Formula, System, Functional, Remark, Mean harmonic wavenumber weighted by IR intensity [cm⁻¹], Harmonic wavenumber after deuteration (H → D) [cm⁻¹]
a-SiO₂ (4.1 OH/nm²), "band of the Si-O stretch of OH bonded to Si (the lower in wavenumber of 2 such; 2 modes per cell) at the reacting site after the step O-H* + SiMe3(OEt) → O-SiMe2(OEt)* + CH4, 1.5 nm² cell", r2SCAN+rVV10, "such values missed their lab check in r2SCAN+rVV10; one small patch, and a learned potential made the glass; the product may have lower forms", 956, 954